Calculated properties

* trigonal Fe$_5$Ge(11$\bar{2}$0) surface [P$\bar{3}$m1, trigonal], film 6.0 angstroms in thickness: DFT-HSE06 calculated bandgap energy 0.0 eV
* W2Mo3, (110) film, about 9 Å thick, with Co for the outermost Mo: DFT-HSE06 calculated bandgap energy 0.0 eV
* monoclinic CdZnCa$_2$As$_2$ [P2/m, monoclinic]: r2SCAN0 calculated bandgap energy 1.8 eV
* hexagonal Mo$_2$NbTiN$_4$ [P$\bar{6}$m2, hexagonal]: vdW-DF-cx calculated bandgap energy 0.0 eV
* Rh$_3$Ti, (111) film, approximately 13 Å thick, with Co on the outermost Rh sites: DFT-r2SCAN (remark: doubtful) calculated bandgap energy 0.0 eV
* cubic Sn$_2$PdAg$_3$Zr$_2$ [Pn$\bar{3}$m, cubic]: HISS calculated bandgap energy 0.0 eV
* monoclinic RuFe$_3$Y$_2$As$_2$P$_2$ [C2, monoclinic]: HISS+SOC calculated bandgap energy 0.0 eV
* tetragonal Al$_2$AuSc$_3$(110) surface [P4/mmm, tetragonal], film 9.6 angstroms in thickness: DFT-HSE06 calculated bandgap energy 0.0 eV
* monoclinic ZnInScSe$_3$(010) surface [P2$_1$/m, monoclinic], film 7.8 angstroms in thickness: DFT-HSE06 calculated bandgap energy 2.0 eV
* orthorhombic HgCuSI [Pna2$_1$, orthorhombic]: HSEsol calculated bandgap energy 1.7 eV
* monoclinic Cr$_3$Ca$_2$O$_8$(110) surface [C2/m, monoclinic], film 5.1 angstroms in thickness: DFT-HSE06 (remark: doubtful: the cells may be in different spin or electronic states, so their differences needn't come from the stated change) calculated bandgap energy 0.0 eV
* triclinic Bi$_3$In$_3$Se$_3$S$_5$ [P1, triclinic]: DFT-HSE06 calculated bandgap energy 0.0 eV
* hexagonal NiRu$_3$Mo$_2$(11$\bar{2}$0) surface [P$\bar{6}$m2, hexagonal], film 4.1 angstroms in thickness: DFT-PBEsol calculated bandgap energy 0.0 eV
* triclinic Ru$_4$Sb$_3$AsS$_4$ [P1, triclinic]: evGW@r2SCAN calculated bandgap energy 1.5 eV
* trigonal NiPtCo$_2$Fe$_2$(11$\bar{2}$0) surface [P$\bar{3}$m1, trigonal], film 8.1 angstroms in thickness: DFT (LDA) calculated bandgap energy 0.0 eV
* tetragonal Al$_4$GaPt(110) surface [I4$_1$/amd, tetragonal], film 8.4 angstroms in thickness: DFT-HSE06 calculated bandgap energy 0.0 eV
* monoclinic Mo$_2$V(001) surface [C2/m, monoclinic], film 17.4 angstroms in thickness: DFT-r2SCAN calculated bandgap energy 0.0 eV
* YNbSe4 [I41/a]: DFT-HSE06 calculated bandgap energy 1.1 eV
* pyrite-type PdN2 [Pa-3]: SCAN calculated bandgap energy 0.2 eV
* Co2NiAl5 [I4mm], (100) surface, 7.9 Å film: DFT-HSE06 calculated bandgap energy 0.0 eV
* tetragonal In$_8$Ag(100) surface [I4/mmm, tetragonal], film 4.9 angstroms in thickness: DFT-HSE06 calculated bandgap energy 0.0 eV
* rhombohedral GaRhCaSr [R3m, rhombohedral]: rMS-RPBEl calculated bandgap energy 0.0 eV
* AlB$_2$, (11-20) film, ~8 Å thick: WC calculated bandgap energy 0.0 eV
* tetragonal IrZr$_3$ [I$\bar{4}$2m, tetragonal]: DFT-PBEsol calculated bandgap energy 0.0 eV; vs observed: band gap 0 eV (a metal, no gap)
* rhombohedral CuLuO$_2$(11$\bar{2}$0) surface [R$\bar{3}$m, rhombohedral], film 5.1 angstroms in thickness: AM05 calculated bandgap energy 1.6 eV
* trigonal Cr$_2$SbTe$_6$(11$\bar{2}$0) surface [P$\bar{3}$1m, trigonal], film 3.5 angstroms in thickness: DFT-HSE06 (remark: not the ground state) calculated bandgap energy 0.0 eV
* monoclinic Ga$_3$AlCs$_4$H$_8$ [Cm, monoclinic]: DFT-HSE06 calculated bandgap energy 1.5 eV
* La$_2$MgP$_2$, (100) film, ~12 Å thick, indexed on the ordered crystal's axes, outermost La replaced by Y: DFT-HSE06 calculated bandgap energy 0.0 eV
* orthorhombic In$_4$B$_4$P$_2$Sb$_5$As [Fmm2, orthorhombic]: DFT-PBEsol calculated bandgap energy 0.0 eV
* Pt$_5$Cr, (010) film, approximately 12 Å thick, with Ni on the outermost Pt sites: DFT-HSE06 calculated bandgap energy 0.0 eV
* monoclinic PtSn$_4$S$_5$Se$_5$ [Cm, monoclinic], sheet, N = 2 layers: optB88-vdW calculated bandgap energy 0.9 eV
* tetragonal Zn$_2$Rh$_5$Ti [I4/mmm, tetragonal]: DFT-HSE06 calculated bandgap energy 0.0 eV